{"formula": "ScNi2Ga", "sg": "Fm-3m", "case": "(111) surface, ending in half a plane of Sc over Ni", "xc": "r²SCAN", "outer atoms move out from slab middle (Sc) [Å]": -0.03}
{"formula": "cubic BaCl2", "sg": "Fm-3m", "case": "(110) surface, ending in BaCl2 over BaCl2", "xc": "r2SCAN+rVV10", "outer atoms move out from slab middle (Ba) [Å]": -0.20, "outer atoms move out from slab middle (Cl) [Å]": 0.04}
{"formula": "triclinic Ag₂Cr₂O₇(010) slab", "sg": "No. 2", "case": "terminated by a half layer of O, with O beneath", "xc": "r²SCAN", "outer atoms move out from slab middle (O) [Å]": -0.05}
{"formula": "monoclinic Sn₃WO₆(001) slab", "sg": "No. 15", "case": "O-terminated, with Sn beneath", "xc": "r2SCAN+rVV10", "outer atoms move out from slab middle (O) [Å]": -0.01}
{"formula": "hexagonal Mn₅Ge₃(101̄2) slab", "sg": "No. 193", "case": "Ge-terminated, with Mn beneath", "xc": "r²SCAN", "outer atoms move out from slab middle (Ge) [Å]": 0.13}
{"formula": "orthorhombic Y₂CoC(001) slab", "sg": "No. 71", "case": "Y-terminated, with CoC beneath", "xc": "r2SCAN+rVV10", "outer atoms move out from slab middle (Y) [Å]": -0.04}
{"formula": "orthorhombic La₃Cu(001) slab", "sg": "No. 63", "case": "La-terminated, with LaCu beneath", "xc": "r²SCAN", "outer atoms move out from slab middle (La) [Å]": -0.46}
{"formula": "hexagonal YScZn₂Sn₂(101̄0) slab", "sg": "No. 194", "case": "terminated by 0.5 Sc (out of YSc), with Zn (out of ZnSn), Sn (out of ZnSn), YSc₀.₅ (out of YSc) and ZnSn beneath", "xc": "r²SCAN", "outer atoms move out from slab middle (Sc) [Å]": -0.42}